First-principles data

## Al4PAs2Sb (space group No. 160)
r2SCAN+D4 results
volume: 23.6 Å³ per atom

## Au2In2BiSb (space group No. 115), +1% biaxial strain parallel to (001)
r2SCAN+SOC results
volume: 26.0 Å³ per atom

## Y6C2NO3 (space group No. 12)
BLYP results
volume: 15.6 Å³ per atom

## Mn2CoAl (space group No. 216), +3% biaxial strain parallel to (110)
PET-OMat-S+D3(BJ) (machine-learned potential) results
volume: 11.8 Å³ per atom

## BeTe (space group No. 136)
PET-MAD-S 1.6 (machine-learned potential) results
volume: 23.8 Å³ per atom

## CoMn (space group No. 221)
MEAM (force field) results
volume: 11.4 Å³ per atom

## InAl4P5 (space group R3m), at 3 GPa
PET-OMAD-S (machine-learned potential) results
volume: 20.6 Å³ per atom

## MgHfAg4 (space group No. 65), 3 GPa
HSE03 results
volume: 17.8 Å³ per atom

## VAgGa2 (space group No. 123)
r²SCAN results
volume: 15.1 Å³ per atom

## Hg4SSeTe2 (space group No. 121)
optB88-vdW results
volume: 32.4 Å³ per atom

## ordered Cs0.2Na0.8Cl (space group No. 71)
r²SCAN results
volume: 26.9 Å³ per atom

## ordered Sn0.2Si0.8 (space group No. 119)
r²SCAN results
volume: 22.7 Å³ per atom

## TaRu4CN4 (space group No. 156)
PBEsol results
volume: 10.2 Å³ per atom

## LiHgBr3 (space group No. 12), -1% biaxial strain parallel to (001)
rVV10 results
volume: 28.9 Å³ per atom

## Cd2AsI (space group I-42d)
SevenNet-0 (machine-learned potential) results
volume: 35.6 Å³ per atom

## CsZnAs (space group No. 12), 4 GPa
r²SCAN results
volume: 28.5 Å³ per atom

## Cs3CuF6 (space group No. 2), 2 GPa
SevenNet-l3i5 (machine-learned potential) results
remark: doubtful
volume: 20.1 Å³ per atom

## ordered Mg0.5Hg0.5S (space group No. 12)
r²SCAN results
volume: 22.2 Å³ per atom

## Rb2ZrCl2Br4 (space group No. 12), +1% [010] uniaxial strain
r²SCAN results
volume: 32.9 Å³ per atom

## AuCdAs (space group P3m1)
r²SCAN results
volume: 21.4 Å³ per atom

## TiPtSi (space group No. 216), 6 GPa
PBEsol results
volume: 16.1 Å³ per atom

## IrPd (space group No. 123)
vdW-DF results
volume: 15.4 Å³ per atom

## RbHS (space group No. 63), under 3 GPa pressure, initially in the Cmcm phase
LDA results
volume: 19.7 Å³ per atom

## GaAl4PSb4 (space group No. 160), +2% biaxial strain parallel to (0001)
PBEsol results
volume: 28.0 Å³ per atom